## lithium metaniobate, slab cut parallel to the (0001) plane, ca. 9 Å thick, outermost lithium exchanged for hydrogen
DFT-LDA results
thickness between the outermost atoms: 6.597 Å
nearest-neighbour separation between a substitutional atom and the host film: 1.571 Å

## zinc germanium dinitride (space group R3m), (11-20) surface, 8.1 Å thick film
DFT-LDA results
EA: 5.37 eV

## Hf<sub>2</sub>CN (space group P-3m1), (10-10) surface, 11.0 Å thick film
GGA-PBEsol results
surface formation energy: 2.77 J/m²

## zirconium(IV) oxide, slab cut parallel to the (010) plane, ~8 Å thick
GGA-PBE results
EA: 1.67 eV

## L10 PdPt, (101) surface, 11.4 Å thick film
GGA-PBEsol results
density of electronic states g(E) within roughly 0.2 eV on either side of the Fermi level: 2.013 states/eV per atom

## Sn<sub>3</sub>SSe<sub>5</sub> (space group R3), nanosheet, number of layers: 2
r2SCAN meta-GGA results
remark: doubtful
EA: 5.25 eV

## Ti<sub>2</sub>CN (space group Pmmn), (100) surface, 9.0 Å thick film
DFT-LDA results
remark: doubtful: it includes the strain energy of another functional's geometry
surface formation energy: 3.74 J/m²

## delafossite LaCuO<sub>2</sub> (space group R-3m), neutral v<sub>O</sub> defect, 32-atom host supercell, chemical potentials taken from the elemental phases
MACE-MPA-0 (machine-learned potential) results
E<sub>f</sub>: 5.21 eV

## smithsonite (zinc(II) carbonate)
GGA-PBEsol results
electron effective mass: 0.68 m₀

## WMoGeSi<sub>3</sub> (space group Cm), As<sub>Ge</sub> defect, As doping level: 25%
GGA-PBEsol results
density of electronic states g(E) within roughly 0.4 eV on either side of the Fermi level: 0.183 states/eV per atom

## Pd<sub>2</sub>Ni<sub>3</sub> (space group C2/m)
GGA-PBEsol results
unit-cell parameter a: 8.614 Å
b-axis lattice constant: 2.625 Å
cell length c: 6.340 Å
ρ: 10.60 g cm⁻³
mean NN distance: 2.507 Å
β (conventional cell): 121.8 °

## tistarite (dititanium trioxide), (0001) surface, 9.3 Å thick film
DFT-LDA results
vacuum work function: 2.72 eV
experimental value: Ti2O3 (R-3c): work function 3.9 eV (single crystal, (10-12) face, UHV cleaved)

## alpha-quartz SiO2 (space group P3121), (0001) surface, 12.7 Å film
GGA-PBE results
ionization energy: 8.37 eV
experimental value: SiO2 (amorphous): ionisation energy 9.4 eV

## AgReO4 (space group I41/a), (001) surface, 8.7 Å film
PBE0@PBE results
ionization energy: 8.92 eV

## Nb<sub>2</sub>AsP (space group Imm2), (010) surface, 5.1 Å thick film
PET-OMat-S (machine-learned potential) results
surface formation energy: 2.35 J/m²

## Cu6Br2FI3 (space group P31m)
HSE03 results
calculated band gap E<sub>g</sub>: 1.37 eV

## ZrTiSi<sub>2</sub> (space group Pmc2<sub>1</sub>)
GGA-PBEsol results
formation energy: -0.92 eV atom⁻¹

## tetragonal NdRh2Si2 (space group I4/mmm, no. 139), neutral Rh-site vacancy, relative to the pure elements, supercell of 25 atoms
GGA-PBEsol results
E<sub>f</sub>: 2.86 eV

## RuFe<sub>2</sub>Ni (space group P4/mmm), (110) surface, 8.4 Å thick film
r2SCAN meta-GGA results
vacuum work function: 4.78 eV

## delafossite copper indium oxide, Sn<sub>In</sub> defect, 1 out of 7
BLYP results
remark: doubtful: it includes the strain energy of another functional's geometry
ΔE<sub>sub</sub>: 0.66 eV

## TaNbC<sub>2</sub> (space group R-3m), (11-20) surface, 9.4 Å thick film
WC results
density of electronic states g(E) within roughly 0.2 eV on either side of the Fermi level: 0.377 states/eV per atom

## SrCaTi2O6 (space group I-42m)
mBJ results
remark: doubtful
calculated band gap E<sub>g</sub>: 0.00 eV

## SiGe<sub>2</sub>N<sub>4</sub> (space group P2<sub>1</sub>/m), (010) surface, 4.5 Å thick film
DFT-LDA results
remark: doubtful: it includes the strain energy of another functional's geometry
surface formation energy: 2.66 J/m²

## IrCoCdSi (space group P4mm), (110) surface, 4.0 Å thick film
GGA-PBEsol results
density of electronic states g(E) within roughly 0.2 eV on either side of the Fermi level: 1.166 states/eV per atom
spin polarisation near the Fermi level: -45.18 %
maximum site-projected spin moment: 1.331 μ_B

## B<sub>4</sub>N<sub>2</sub>PAs (space group P3m1), (11-20) surface, 5.9 Å thick film
GGA-PBE results
remark: doubtful: the cells may differ in a second way, such as a distortion that only some of them made, so their differences needn't come from the stated change
EA: 3.94 eV

## GaAlAs<sub>2</sub> (space group Cm), Si<sub>As</sub> defect (site 2 of 6), Si doping level: 8.33%
GGA-PBE results
unit-cell parameter a: 17.78 Å
b-axis lattice constant: 4.042 Å
cell length c: 8.148 Å
mean distance between the dopant and its 4 nearest neighbours: 2.439 Å
ΔV<sub>atom</sub>/V<sub>atom</sub>: -0.202 %

## Zn<sub>3</sub>S<sub>2</sub>Se (space group P3m1), Cl<sub>Se</sub> defect (site 1 of 2), 1 out of 8
GGA-PBE results
unit-cell parameter a: 3.923 Å
cell length c: 19.34 Å
mean distance between the dopant and its 4 nearest neighbours: 2.582 Å
ΔV<sub>atom</sub>/V<sub>atom</sub>: 1.022 %

## zircon-type BNbO<sub>4</sub>, neutral v<sub>O</sub> defect, 36-atom host supercell, chemical potentials taken from the elemental phases
GGA-PBEsol results
remark: doubtful: it includes the strain energy of another functional's geometry
E<sub>f</sub>: 5.28 eV

## TiWO<sub>4</sub> (space group Pc)
SCAN results
density of electronic states g(E) within roughly 0.4 eV on either side of the Fermi level: 0.469 states/eV per atom

## PtPdZn<sub>2</sub> (space group Pmmm)
GGA-PBE results
density of electronic states g(E) within roughly 0.2 eV on either side of the Fermi level: 0.197 states/eV per atom
mean Fermi velocity ⟨v<sub>F</sub>⟩: 10.51 10⁵ m/s

## LuYO<sub>3</sub> (space group P3m1), Sc<sub>Lu</sub> defect, 1 out of 6
WC results
remark: doubtful: it includes the strain energy of another functional's geometry
ΔE<sub>sub</sub>: 0.55 eV

## Sc<sub>2</sub>GaN<sub>3</sub> (space group Immm), C<sub>N</sub> defect (site 1 of 2), 1 out of 15
MACE-MPA-0 (machine-learned potential) results
ΔE<sub>sub</sub>: 2.81 eV